Fe4Ni7Pt in P-1 by r²SCAN => mean Bader basin volume (Fe) 10.6 Å³, mean Bader basin volume (Ni) 11.2 Å³, mean Bader basin volume (Pt) 16.8 Å³